Calculated properties

Formula & Space group & Case & Theory & Remark & Result \\
\hline
Ca2Ga2GeO7 & P21 & - & DFT (r2SCAN) & without LO-TO splitting & top optical phonon 840 cm-1 \\
NaPb2Se3 & Immm & (105) surface & r2SCAN+rVV10 & - & work function 5.00 eV \\
Zr3Pt4 intermetallic & R-3 & - & DFT (r2SCAN) & - & energy of formation -1.16 eV/atom \\
Cu2HgGeSeS3 & Cm & - & hybrid DFT (HSE06) & - & calculated least direct gap 0.97 eV; calculated band gap with spin-orbit coupling 0.96 eV \\
Sr2Mg(PO4)2 & P21/c & - & DFT (r2SCAN) & - & density 3.75 g/cm³; energy above competing phases 3 meV/atom; cohesive energy 5.73 eV/atom \\
KMgIn3 intermetallic & I-4m2 & - & DFT (r2SCAN) & - & bulk modulus 31 GPa \\
Cu2CdIn2Se5 & Cm & neutral Cu vacancy & DFT (r2SCAN) & - & change of the net moment by a vacancy 0.00 μB \\
BeAl2SiN4 & Pc & - & DFT (r2SCAN) & - & energy of formation -1.50 eV/atom \\
ScSb3Se6 & P21/m & - & r2SCAN+rVV10 & - & net moment 0.00 μB/atom \\
CaB2C6 & Cmmm & - & r2SCAN+rVV10 & - & net moment 0.00 μB/atom \\
CuHgSe2 & I-42d & (110) surface & DFT (r2SCAN) & - & surface energy 0.34 J/m2 \\
ZrMnFe intermetallic & Amm2 & (302) surface & DFT (r2SCAN) & - & surface energy 2.17 J/m2 \\
Sr3Ga3Ge2TaO14 & P321 & - & evGW0 & - & calculated band gap 6.48 eV \\
MgZn2Te3 (magnesium zinc telluride) & Imm2 & (100) surface & r2SCAN+rVV10 & - & surface energy 0.42 J/m2 \\
ZnZr6N4 (zinc zirconium nitride) & Cmcm & - & r2SCAN+rVV10 & - & bulk modulus 199 GPa \\
Ni7PtSi8 & P-1 & dilute Rh solute & DFT (r2SCAN) & - & heat of solution of Rh -1.67 eV; heat of solution of Rh at saturation 0.18 eV; change of volume by one atom of Rh -2.4 Å³ \\